MACE-MPA-0 (machine-learned potential) predicts that CuAcTeO6 (space group P312) (sheared by +1.2% between the [11-20] and [0001] axes) has a lowest zone-center optical phonon frequency (negative if imaginary) of 89.60 1/cm.
PBEsol predicts that NiRh5 (space group P4/mmm) (uniaxial strain ε = -2% along [001]) has an electronic density of states near the Fermi level (within about 0.2 eV) of 1.409 states/eV per atom, an E(ε) − E(0) of 4.091 meV atom⁻¹ and a σ_uniaxial (tensile > 0) of -5.291 GPa.
PET-OMAD-S (machine-learned potential) predicts that PbMgK2Te4 (space group I-42m) has a cell volume per atom of 33.3 Å3/atom.
HISS gives niobium monoselenide (NbSe) (space group P63/mmc) (remark: without LO-TO splitting) a maximum zone-center phonon frequency (no LO-TO splitting) of 247 1/cm.
OFR2 gives AlGaSSe2 (space group Cc) (-4.5% biaxial (001) strain at constant perpendicular cell length) an E(ε) − E(0) of 36.45 meV atom⁻¹ and an average in-plane stress (tensile positive) of -5.893 GPa.
PBEsol+DMFT gives PdNi3La2As4 (space group C222) a maximum dynamically screened moment of a d shell in the paramagnetic state of 0.058 μ_B, a max. instantaneous d moment of 0.977 μ_B and a quasi-particle mass in units of the bare band mass of 1.186.
r2SCAN gives AgLiPtSb (space group F-43m) (remark: without LO-TO splitting) a maximum zone-center phonon frequency (no LO-TO splitting) of 289 1/cm.
LDA predicts that MgNiGe (space group P4/nmm) (with the lattice vectors of NiAlGe) has an electronic density of states near the Fermi level (within about 0.2 eV) of 0.490 states/eV per atom.
PBEsol predicts that HfVCN (space group P4/nmm) has a lowest zone-center optical phonon frequency (negative if imaginary) of 108.3 1/cm.
HSE06 predicts that chalcopyrite zinc silicon phosphide (+1.5% biaxial (001) strain at constant perpendicular cell length) has a calculated Eg of 1.97 eV. Measurements on unstrained ZnSiP2 (I-42d) find a band gap of 2.08 eV (300 K, pseudodirect, reflectance spectra).
r2SCAN gives ZnMgSi2P4 (space group Cm) a conduction-band effective mass of 0.37 m_e.
PBEsol gives D022 vanadium trialuminide (sheared by +2.25% between the [100] and [001] axes) (remark: without LO-TO splitting) a maximum zone-center phonon frequency (no LO-TO splitting) of 392 1/cm.
r2SCAN+SOC gives LaInZnSn (space group Pmmm) a cell volume per atom of 25.4 Å3/atom.
HISS predicts that Ca2ZrTiN4 (space group P2/m) (at 4 GPa) has a calculated Eg of 1.54 eV.
r2SCAN+SOC gives CaAg3Si (space group I4mm) an electronic density of states near the Fermi level (within about 0.2 eV) of 0.419 states/eV per atom.
HSE06 gives CoIr3Sb4Te4 (space group R3) (-1.2% biaxial strain in the (0001) plane) a calculated Eg of 1.10 eV.
r2SCAN gives Zn2HgCdS4 (space group P-42m) (sheared by +3.6% between the [110] and [001] axes) a calculated minimum vertical band gap of 1.344 eV.
HSE06 gives Rb2H2S (space group I4/mmm) a calculated Eg of 4.01 eV.
r2SCAN gives Ir2Ru (space group Cmcm) an electrical resistivity at 300 K of 10.7 μΩ-cm.
r2SCAN predicts that RhIr2V (space group P4/mmm) (ε_biax = -2% in the (110) plane) has a lowest zone-center optical phonon frequency (negative if imaginary) of 111.8 1/cm.
r2SCAN predicts that Cd3Mg2S3Se2 (space group R3m) (ε_biax = -3% in the (0001) plane) has a cell volume per atom of 24.7 Å3/atom.
PBEsol gives ZnLaAs (space group P3m1) (with the lattice vectors of LaAuAs) an electronic density of states near the Fermi level (within about 0.2 eV) of 0.235 states/eV per atom, a ⟨vF⟩ of 3.599 10⁵ m/s, a ħω_p (directional average) of 2.034 eV, an ab-plane unscreened plasma frequency of 2.102 eV, an intraband plasma frequency ωp (E ∥ c) of 1.891 eV and a bulk resistivity × MFP, directional mean of 67.11 10⁻¹⁶ Ω m².
PBEsol predicts that Zn3MgS2Se2 (space group R3m) (uniaxial strain ε = +0.5% along [0001]) (remark: without LO-TO splitting) has a maximum zone-center phonon frequency (no LO-TO splitting) of 373 1/cm.
HSE06 gives Pt2Al (space group Cmc21) a lowest zone-center optical phonon frequency (negative if imaginary) of 32.88 1/cm.